First-principles data

InGaZnO4 (amorphous, low density, 5.24 g/cm³), O atom (bonded to 3 In; to 4 In without the defect; 3.17 Å from the defect) at interstitial H (charge -1; as a hydroxyl; nearest metals Ga at 2.5 Å, Zn at 2.5 Å, In at 2.7 Å, Zn at 3.0 Å and In at 3.1 Å) by LAK on r2SCAN geometries (remark: such values missed their lab check; a learned potential made the glass; it may ionize in a larger cell; metals trap two of the electrons, and in HSE06 such forms are almost never as stable as charge +1; includes a lasting rearrangement of the glass) => quadrupole coupling C_Q of ¹⁷O 4.84 MHz